When Sc6AsS5 in No. 12 is calculated with r2SCAN+rVV10, the calculated band-gap energy is 0.00 eV.

We ran HSE06 hybrid DFT on RbK2SnSb3 in No. 8 and found that its calculated band-gap energy is 0.17 eV.

We ran HSE06+D3(BJ) on a free-standing 2D crystal of ordered Sn0.6Ge0.4Se2 in No. 12 (2 layers) and found that its calculated band-gap energy is 0.88 eV.

We ran HSE06 hybrid DFT on a (110) film of MgNi2Ga (about 8 Å thick, with Sn for the outermost Ga) and found that its calculated band-gap energy is 0.00 eV.

When the (110) face of Hf2TaRu in No. 123 (9.1 Å film) is calculated with DFT (PBEsol), the calculated band-gap energy is 0.00 eV.

When Mg5Zn4Al4 in No. 87 is calculated with SOGGA, the calculated band-gap energy is 0.00 eV.

When LuBiO4 in No. 15 is calculated with TM, the calculated band-gap energy is 0.96 eV.

When the (100) surface of MgPtGa3 in I4mm (3.8 Å film) is calculated with HSE06 hybrid DFT, the calculated band-gap energy is 0.00 eV.

When Ti6NO in No. 163 is calculated with DFT-LDA, the calculated band-gap energy is 0.00 eV.

When CsCl2 in No. 139 is calculated with DFT (PBEsol), the calculated band-gap energy is 2.53 eV.

We ran HISS on the (11-20) face of ordered In0.5Ga0.5F3 in No. 148 (10.3 Å film) and found that its calculated band-gap energy is 6.83 eV.

When the (001) face of Cu2ZrSSeTe in No. 12 (21.1 Å film) is calculated with HSE06 hybrid DFT, the calculated band-gap energy is 0.94 eV.

We ran HSE06 hybrid DFT on the (11-20) face of rhombohedral NaN3 (10.9 Å film) and found that its calculated band-gap energy is 5.19 eV.

When Hf2Zr2Ir2CoNi in No. 115 is calculated with HSE12s, the calculated band-gap energy is 0.00 eV.

When the (001) face of Ca2Ni in No. 63 (9.9 Å film) is calculated with HISS, the calculated band-gap energy is 0.00 eV.

We ran r2SCAN+rVV10 on a free-standing 2D crystal of Pt3TeSe5 in No. 146 (2 layers) and found that its calculated band-gap energy is 0.50 eV.

When VMo2CrN4 in P-6m2 is calculated with HSE06 hybrid DFT, the calculated band-gap energy is 0.00 eV.

When the (10-10) face of Mg2Ir3Sb in No. 164 (7.7 Å film) is calculated with HISS, the calculated band-gap energy is 0.00 eV.

When the (10-10) surface of CaLa2Te3 in P-3m1 (7.8 Å film) is calculated with v2-sregTM, the calculated band-gap energy is 0.00 eV.

When the (10-11) face of PdNi2Si4 in No. 166 (12.6 Å film) is calculated with HSE06 hybrid DFT, the calculated band-gap energy is 0.00 eV.

When MgAu5Al2 in No. 65 is calculated with DFT-LDA, the calculated band-gap energy is 0.00 eV.

When the (111) face of La6NiSn2 in No. 225 (5.9 Å film) is calculated with r2SCAN meta-GGA, the calculated band-gap energy is 0.00 eV.

When Rh3Ni in No. 47 is calculated with HSE06 hybrid DFT, the calculated band-gap energy is 0.00 eV.

We ran HSE06+D3 on a sheet of Sb2STe2 in P2/m (3 layers) and found that its calculated band-gap energy is 0.57 eV.

When MgTl2SiTe2Se2 in No. 5 is calculated with r2SCAN meta-GGA, the calculated band-gap energy is 1.01 eV.

When the (100) surface of Cs2GeI4 in I4/mmm (14.5 Å film) is calculated with HSEsol, the calculated band-gap energy is 1.50 eV.

We ran SCAN on Ag3O2 in No. 166 and found that its calculated band-gap energy is 0.00 eV.

We ran r2SCAN+rVV10 on BiGaO3 in No. 26 and found that its calculated band-gap energy is 2.96 eV.

When the (110) surface of YScIn2N4 in P4mm (11.7 Å film) is calculated with HSE06 hybrid DFT, the calculated band-gap energy is 1.68 eV.

When the (11-20) face of Ir2CoZn in No. 160 (8.1 Å film) is calculated with HSE06 hybrid DFT, the calculated band-gap energy is 0.00 eV.

When SrPt2SnAs in No. 11 is calculated with HSE06 hybrid DFT, the calculated band-gap energy is 0.00 eV.

When ZrWSi in No. 62 is calculated with r2SCAN+rVV10, the calculated band-gap energy is 0.00 eV.